First-principles data

Crystal  Space group  Case  Theory  Remark  Result
NiRh2Al3 intermetallic  #164  -  PBEsol  without LO-TO splitting  top zone-centre optical mode 333 cm-1
magnesium cadmium zinc oxide Mg2CdZnO4  #111  -  PBEsol+U  -  m_h* (harmonic average over directions) 0.732 mₑ; arithmetic mean of the Voigt and Reuss shear moduli 34.85 GPa; isotropic Young's modulus in the Voigt–Reuss–Hill (VRH) scheme 95.34 GPa; c11 145.8 GPa; c12 109.8 GPa
beta-molybdenum digermanide  -  +1.6% uniaxial strain along [001]  LDA  -  lowest zone-centre optic mode frequency (negative when imaginary) 190.8 cm-1
SbB3N4  #115  -  PET-OMat-S (machine-learned potential)  -  cell volume per atom 8 Å³ per atom
calcium lanthanum tin nitride CaLa2SnN  #123  -  HSE12s  -  calculated band-gap energy 0.0 eV
CdLuPO  #166  -  PBEsol  -  effective mass of electrons 0.25 mₑ
Ga2In2PAs3  #156  at 2 GPa  PBEsol  -  cell volume per atom 24 Å³ per atom
LaPdIn2Si  Imm2  -  optB88-vdW  -  electronic DOS in a window of about ±0.2 eV centered on the Fermi energy 0.266 states/eV per atom
PN2F5  #1  -  r2SCAN+D3(BJ)  doubtful  static dielectric constant ε_0 2
L12 Pt3Ti  #221  at 8 GPa  PBEsol  -  electronic DOS in a window of about ±0.2 eV centered on the Fermi energy 0.419 states/eV per atom; average Fermi velocity 2.668 10⁵ m/s
bismuth rhodium iodide BiRhI6  #5  -2.25% uniaxial strain along [100]  SevenNet-l3i5+D3(BJ) (machine-learned potential)  -  lowest zone-centre optic mode frequency (negative when imaginary) 29.98 cm-1
cesium potassium gold phosphide CsKAuP  #11  at 1 GPa  B3LYP  -  calculated band-gap energy 1.8 eV
Zr2Ti3MoC6  P4/mmm  -  r²SCAN  -  volumetric mass density 6.104 g/cc; mean NN distance 2.185 Å; unit-cell edge length a 3.170 Å; unit-cell parameter c 13.38 Å; ⟨d⟩ from the Mo site to its 6 NNs 2.202 Å
caesium hexafluoroosmate(V)  #166  -  MS-B86bl  -  cell volume per atom 22 Å³ per atom
barium lead tungsten oxide BaPbWO6  #149  -  PBEsol  doubtful  m_h* (harmonic average over directions) 2.827 mₑ
Pb5S2Se3  #166  -  HSE06  -  calculated smallest direct gap 0.786 eV; arithmetic mean of the Voigt and Reuss shear moduli 30.89 GPa; isotropic Young's modulus in the Voigt–Reuss–Hill (VRH) scheme 77.67 GPa; c11 92.11 GPa; c12 27.97 GPa; c13 39.89 GPa